Simulation summary

crystal  case  functional  remark  out-of-plane IR intensity per cell [km/mol]
hydroxylated (101) face of α-cristobalite SiO₂ with 4.9 OH nm⁻² present as single silanols  band of the antisymmetric deformation of CH3 bonded to Si (6 modes per cell) at the reacting site before the step O-SiMe3* + Sn(NMe2)4 → O-Sn(NMe2)3* + SiMe3(NMe2) (earlier: SiMe3(NMe2) binds at O-H and loses NMe2 as HNMe2), 1.6 nm² surface cell  PBEsol  not checked against measurements  11